monoclinic TaMo2Se3S3 [Cm] by MACE-MPA-0 (machine-learned potential) (remark: doubtful: it includes the strain energy of another functional's geometry) => formation energy referenced to the Cm phases of TaMo2Se6 and TaMo2S6 -0.404 meV per atom